First-principles data

Compound & Symmetry & System & Functional & Remark & Result \\
\hline
HfCo2Ga5 & I4/mmm & (100) surface, 3.9 Å film & r2SCAN & - & net moment 0.34 μB/atom \\
(100)-oriented orthorhombic AlPd$_{5}$Mg$_{2}$ surface & #55 & slab thickness = 13.5 Å & HISS & doubtful: it includes the strain energy of another functional's geometry & surface energy 1.53 J/m2 \\
orthorhombic Co$_{5}$Rh$_{2}$Ru$_{2}$ & #44 & - & r2SCAN & - & net moment 1.38 μB/atom \\
(100)-oriented tetragonal ordered Hf$_{0.5}$Zr$_{0.5}$SnS$_{4}$ surface & #119 & slab thickness = 4.2 Å & PBEsol & - & surface energy 0.38 J/m2 \\